| crystal | case | theory | remark | result |
|---|---|---|---|---|
| amorphous InGaZnO4 (cooled at 270 K/ps) | O atom (bonded to 1 In and 2 Zn; 2.70 Å from the defect) at an O vacancy (charge 0; the missing O was bonded to 1 In, 1 Ga and 1 Zn; nearest metals Zn at 1.3 Å, Ga at 2.0 Å, In at 2.4 Å, Ga at 3.2 Å and Ga at 3.5 Å) | LAK on r2SCAN geometries | such values missed their lab check; a learned potential made the glass | nuclear quadrupole coupling constant C_Q of ¹⁷O 3.90 MHz |
| OH-terminated amorphous SiO2 (4.1 OH nm⁻²) | reaction O-[C3H9Si]* + WF6 → O-WF5* + [C3H9Si]F at a full inhibitor layer of (dimethylamino)trimethylsilane (bound by SiMe3(NMe2) + H* → SiC3H9* + C2H7N; 2.8 per nm²), less one molecule per cell,, 1.45 nm² cell, gas at 10 Pa | transition-state theory on rev-vdW-DF2//r2SCAN+rVV10 | not checked against measurements; one patch of a glass that a learned potential made; the slab has a lower form; with estimated vibrations | log10 of the net turnover frequency in s⁻¹ at 250 °C, neglecting competing reactions -17.3; log10 of the net turnover frequency in s⁻¹ at 400 °C, neglecting competing reactions -13.5; log10 of the net turnover frequency in s⁻¹ at 550 °C, neglecting competing reactions -11.1 |
| Ru(CH3)Cl3 adsorbed on the Ru (0001) facet | - | rev-vdW-DF2 | - | shortest ruthenium-ruthenium bond from adsorbate to surface 2.43 angstrom; smallest bond length between C of the adsorbate and Ru of the surface 2.35 angstrom; smallest bond length between H of the adsorbate and Ru of the surface 1.85 angstrom; smallest bond length between Cl of the adsorbate and Ru of the surface 2.40 angstrom; Ru–C bond length in the adsorbate 2.06 angstrom; maximum C–H bond distance in the adsorbate 1.20 angstrom |
| hydroxylated monoclinic HfO2(-111) with 2.3 terminal and 2.3 bridging OH/nm² | reaction O-Hf(NEt2)3* + H2O → O-Hf(NEt2)2(OH)* + HNEt2 (co-reactant's ligand exchange; following O-H* + Hf(NEt2)4 → O-Hf(NEt2)3* + HNEt2; the grafted Hf is bonded to two O of the surface), 1.31 nm² cell | rev-vdW-DF2//r2SCAN+rVV10 | not checked against measurements | ΔE_ads before reaction (negative if bound) -1.13 eV; reaction energy from separated reactants to separated products -1.21 eV; reaction energy ΔE, separated reactants → adsorbed products (before desorption) -0.38 eV |